First-principles data

With r²SCAN+U, we obtain for VWO₄ [I4₁md] a dE_g/dP of -18.6 meV/GPa, a theoretical slope of Eg versus the natural logarithm of volume of 4.31 eV, a theoretical rate of change of the minimum vertical gap with the natural logarithm of volume of 4.31 eV, a d(log moment)/d(log volume) of 0.14 and a bulk modulus B of 232 GPa.
Calculations on SrBiAuTe3 [P21/m] with r²SCAN shifted to the HSE06 gap with spin–orbit coupling yield a long-wavelength limit of the optical refractive index n∞ of 3.93, an ε_inf of 15.5, a 589 nm refractive index of 4.02, a static electronic birefringence of 0.332, a birefringence Δn at 589 nm of 0.686 and a direct-transition absorption onset at α = 1 × 10⁴ cm⁻¹ of 0.80 eV.
Calculations on CrNi₅Sb [P4/mmm] with r²SCAN yield a L* of 85, an a* of 0.00, a CIE 1976 b* coordinate of 4 and a C*ab of 4.
Calculations on MoNiIr [Imm2] with r²SCAN yield a plasma energy ħω_p of 5.65 eV, an rms band velocity at the Fermi level of 4.86 ×10⁵ m/s, a resistivity–mean free path product (ρλ) of 7.89 ×10⁻¹⁶ Ω m², a ħω_p,min of 3.74 eV, a largest intraband plasma frequency of 7.40 eV and a product of bulk resistivity and mean free path (ρ0λ) along the optimal axis of 4.66 ×10⁻¹⁶ Ω m².
With r²SCAN, we obtain for SrZrPt2Zn2 [P-3m1] a minimum Pt–Zn interatomic distance of 2.54 Å, a minimum Zr–Pt interatomic distance of 2.88 Å and a minimum Sr–Zn interatomic distance of 3.38 Å.
Calculations on KAg₂GaF₆ [P2₁/c] with r²SCAN shifted to the HSE06 gap yield a direct-transition absorption onset at α = 1 × 10⁴ cm⁻¹ of 4.82 eV, a theoretical absorption onset relative to the band gap of 0.82 eV, a direct-transition absorption onset at α = 10 × 10⁴ cm⁻¹ of 7.17 eV, a linear absorption coefficient (direct transitions, 589 nm) of 0.00 per μm and a limiting efficiency of a 0.5-micrometre-thick solar cell based on the direct absorption spectrum of 0.0 %.
With r²SCAN, we obtain for ordered ScSe₀.₂₅S₀.₇₅ [Cmmm] a 11 component of the elastic stiffness tensor in Voigt notation of 171 GPa, a 12 component of the elastic stiffness tensor in Voigt notation of 33.8 GPa, a 13 component of the elastic stiffness tensor in Voigt notation of 96.5 GPa, a 22 component of the elastic stiffness tensor in Voigt notation of 234 GPa, a 23 component of the elastic stiffness tensor in Voigt notation of 34.4 GPa and a 33 component of the elastic stiffness tensor in Voigt notation of 168 GPa.
With r²SCAN, we obtain for Ca₅Au₂Bi [I4/mcm] a 11 component of the elastic stiffness tensor in Voigt notation of 64.7 GPa, a 12 component of the elastic stiffness tensor in Voigt notation of 23.3 GPa, a 13 component of the elastic stiffness tensor in Voigt notation of 28.9 GPa, a 33 component of the elastic stiffness tensor in Voigt notation of 44.1 GPa, a 44 component of the elastic stiffness tensor in Voigt notation of 22.2 GPa and a 66 component of the elastic stiffness tensor in Voigt notation of 19.7 GPa.
Calculations on Sr₂NbVO₆ [C2/m] with r²SCAN+U yield an energy offset ΔE to the next same-spin valence band of 0.00 eV.
With r²SCAN, we obtain for Li₃SbS₄ [I4̄2m] a 11 component of the elastic stiffness tensor in Voigt notation of 42.5 GPa, a 12 component of the elastic stiffness tensor in Voigt notation of 24.1 GPa, a 13 component of the elastic stiffness tensor in Voigt notation of 26.9 GPa, a 33 component of the elastic stiffness tensor in Voigt notation of 42.5 GPa, a 44 component of the elastic stiffness tensor in Voigt notation of 21.3 GPa and a 66 component of the elastic stiffness tensor in Voigt notation of 19.4 GPa.
Calculations on Mg₂Pd₃Zn₃ [Pmmm] with r²SCAN yield a N_4d(EF) of Pd in states/(eV·Pd atom) of 0.19 and a N_3d(EF) of Zn in states/(eV·Zn atom) of 0.007.
With r²SCAN, we obtain for NiGeAs [Pmn21] a plasma energy ħω_p of 3.90 eV, an rms band velocity at the Fermi level of 7.15 ×10⁵ m/s, a resistivity–mean free path product (ρλ) of 23.9 ×10⁻¹⁶ Ω m², a ħω_p,min of 2.40 eV, a largest intraband plasma frequency of 5.75 eV and a product of bulk resistivity and mean free path (ρ0λ) along the optimal axis of 11.4 ×10⁻¹⁶ Ω m².
Calculations on Ca₂MoN₃ [P1̄] with r²SCAN yield an EFG Vzz (Mo) of -10.7 ×10²¹ V/m², an EFG asymmetry parameter η at the Mo site of 0.41, a magnitude of the Mo quadrupole coupling constant of 5.71 MHz and a highest NQR transition frequency for Mo of 1.66 MHz.
With r²SCAN, we obtain for Cs₂Mg(SO₄)₂·6H₂O [P2₁/c] a number of electrons in occupied 5p states per Cs atom of 6.0, a band center ε_5p − E_VBM of occupied Cs states of -5.77 eV, a number of electrons in occupied 1s states per H atom of 0.4, a band center ε_1s − E_VBM of occupied H states of -6.89 eV, a number of electrons in occupied 3p states per S atom of 1.2 and a band center ε_3p − E_VBM of occupied S states of -5.58 eV.
With r²SCAN+U, we obtain for Ga2NpCl6 [P42/mnm] an average Bader volume per Ga atom of 24.3 Å3, an average Bader volume per Np atom of 18.6 Å3 and an average Bader volume per Cl atom of 34.8 Å3.
With r²SCAN, we obtain for Mn₂MoAl [Fm3̄m] a plasma energy ħω_p of 3.25 eV, an rms band velocity at the Fermi level of 3.81 ×10⁵ m/s, a resistivity–mean free path product (ρλ) of 18.7 ×10⁻¹⁶ Ω m² and a charge-current spin polarization Pj of 24 %.
With r²SCAN+rVV10 shifted to the HSE06 gap, we obtain for C₅H₉N₃ [P2₁/c] a direct-transition absorption onset at α = 1 × 10⁴ cm⁻¹ of 6.07 eV, a theoretical absorption onset relative to the band gap of 0.02 eV, a direct-transition absorption onset at α = 10 × 10⁴ cm⁻¹ of 6.22 eV, a linear absorption coefficient (direct transitions, 589 nm) of 0.00 per μm and a limiting efficiency of a 0.5-micrometre-thick solar cell based on the direct absorption spectrum of 0.0 %.
With r²SCAN, we obtain for AgZn₈Ga₂ [C2/m] a bare conduction-electron plasma energy Ep of 7.84 eV, a lowest of the three principal unscreened plasma energies of 5.91 eV, a lowest volume plasmon energy Ep of 12.58 eV, a localized surface plasmon resonance quality factor −ε1/ε2 at 633 nm of 1.3, a solar absorptance of an opaque sample of 17 % and a luminous transmittance of a 10 nm thick film of 14 %.
Calculations on Ni₅Ir₄Ga₄ [I4/m] with r²SCAN yield a formation energy per atom of -0.26 eV per atom.
With r²SCAN, we obtain for Np2Be4AlSi3 [P-4m2] a theoretical bandgap of 0.00 eV.
Calculations on Hf2ZrGaN [Cmcm] with r²SCAN yield a number of electrons in occupied 5d states per Hf atom of 2.8, an occupied Hf 5d band centre relative to EF of -2.31 eV, a number of electrons in occupied 4d states per Zr atom of 2.8, an occupied Zr 4d band centre relative to EF of -2.23 eV, a number of electrons in occupied 4s states per Ga atom of 1.1 and an occupied Ga 4s band centre relative to EF of -6.88 eV.
With HSE06, we obtain for NaYbGeO₄ [Pnma] a theoretical Eg (direct) of 5.00 eV.
Calculations on Pb₂GdSbO₆ [C2/m] with r²SCAN yield a VBM offset between the two spin channels of 0.00 eV and a conduction band edge splitting ΔEc between spin channels of 0.03 eV.
Calculations on HgGe₂I₄ [R3̄m] with r²SCAN+rVV10 yield a minimum Ge–I interatomic distance of 2.99 Å and a minimum Hg–I interatomic distance of 3.84 Å.